First-principles data

formula & system & functional & remark & result \\
\hline
rhenium-doped R3m InGaZnO₄ with a dopant concentration of 1.4×10²¹ cm⁻³ (11.1% of the indium sites) & layered Ga/Zn ordering, periodically repeated neutral impurities, r2SCAN lattice of the pure host crystal, spin-orbit coupling not included & HSE06 on r2SCAN geometries & this method missed its lab check & EF − EV 4.199 eV; blue shift of the absorption edge 1.216 eV; conduction-electron optical mass m_opt 0.482 m₀; unscreened free-carrier plasma energy 1.98 eV \\
Si3Ge (P-4m2) with Te on 3.12% of the Ge sites (3.8×10²⁰ cm⁻³) & ordered alloy, periodic array of neutral dopants, at the undoped r2SCAN lattice, no spin-orbit coupling & r2SCAN & the same calculation in HSE06 missed its lab check; the sampled k-points may miss some valleys & EF − EV 0.837 eV \\
chlorine-doped cubic-phase ZnS (F-43m) (Cl on 3.12% of S sites, 8.0×10²⁰ Cl atoms per cm³) & periodically repeated neutral dopants, lattice constants fixed at the undoped r2SCAN values, no SOC & HSE06 on r2SCAN geometries & this method missed its lab check; the sampled k-points may miss some valleys & EF − EV 4.289 eV; blue shift of the absorption edge 1.033 eV; conduction-electron optical mass m_opt 0.431 m₀; unscreened free-carrier plasma energy 1.60 eV \\
β-Ga2O3 (C2/m) with Ce on 1.67% of the Ga sites (6.3×10²⁰ cm⁻³) & periodic array of neutral dopants, site beside 6 O, at the undoped r2SCAN lattice, no spin-orbit coupling & r2SCAN & the same calculation in HSE06 missed its lab check; dopant states pin the Fermi level, so the carrier count is an estimate & EF − EV 3.430 eV; blue shift of the absorption edge 0.468 eV \\
F-substituted R3m InGaZnO₄ (O-site fraction 1%, dopant density 4.9×10²⁰ cm⁻³) & layered host with Ga and Zn in separate planes, neutral periodic dopants, site surrounded by 1 Ga and 3 Zn, undoped r2SCAN lattice kept, Wyckoff site symmetry 3m, no SOC & LAK on r2SCAN geometries & the same calculation in HSE06 missed its lab check; another form is close in energy, and other methods may prefer it & EF − EV 2.734 eV; blue shift of the absorption edge 0.758 eV; conduction-electron optical mass m_opt 0.360 m₀; unscreened free-carrier plasma energy 1.37 eV \\
Si₃Ge in the P-4m2 structure with 1.04% substitution of Si by Sb (3.8×10²⁰ cm⁻³) & ordered alloy host, neutral dopants in a periodic supercell, site with 2 Si and 2 Ge neighbors, lattice fixed at undoped r2SCAN values, C2v site, without spin-orbit coupling & LAK on r2SCAN geometries & the same calculation in HSE06 missed its lab check; another form is close in energy, and other methods may prefer it; the sampled k-points may miss some valleys & EF − EV 1.177 eV; conduction-electron optical mass m_opt 0.442 m₀; unscreened free-carrier plasma energy 1.08 eV \\
F-43m AlP host with selenium incorporated at 1.56% of the phosphorus lattice positions (3.8×10²⁰ cm⁻³) & periodically repeated neutral dopants, lattice constants fixed at the undoped r2SCAN values, no SOC & TASK on r2SCAN geometries & the same calculation in HSE06 missed its lab check & EF − EV 2.702 eV; conduction-electron optical mass m_opt 0.369 m₀; unscreened free-carrier plasma energy 1.19 eV \\
W-substituted R3m InGaZnO₄ (Ga-site fraction 6.25%, dopant density 7.7×10²⁰ cm⁻³) & Ga, Zn in separate layers, ordered array of neutral dopants, undoped-host r2SCAN cell, site point group 3m, SOC off & TASK on r2SCAN geometries & the same calculation in HSE06 missed its lab check; another form is close in energy, and other methods may prefer it & EF − EV 3.586 eV; blue shift of the absorption edge 0.914 eV; conduction-electron optical mass m_opt 0.408 m₀; unscreened free-carrier plasma energy 1.61 eV \\
F-43m GaP host with selenium incorporated at 3.12% of the phosphorus lattice positions (7.7×10²⁰ cm⁻³) & periodically repeated neutral dopants, lattice constants fixed at the undoped r2SCAN values, no SOC & TASK on r2SCAN geometries & the same calculation in HSE06 missed its lab check; the sampled k-points may miss some valleys & EF − EV 2.588 eV; conduction-electron optical mass m_opt 0.402 m₀; unscreened free-carrier plasma energy 1.63 eV \\
chlorine-doped cubic-phase ZnS (F-43m) (Cl on 1.56% of S sites, 4.0×10²⁰ Cl atoms per cm³) & periodically repeated neutral dopants, lattice constants fixed at the undoped r2SCAN values, no SOC & LAK on r2SCAN geometries & the same calculation in HSE06 missed its lab check & EF − EV 3.811 eV; blue shift of the absorption edge 0.682 eV; conduction-electron optical mass m_opt 0.389 m₀; unscreened free-carrier plasma energy 1.19 eV \\
antimony-doped anatase TiO₂ (I41/amd), 6.25% Ti-site substitution, 1.8×10²¹ cm⁻³ & periodically repeated neutral dopants, lattice constants fixed at the undoped r2SCAN values, no SOC & r2SCAN & the same calculation in HSE06 missed its lab check; the Fermi level is uncertain & EF − EV 3.208 eV \\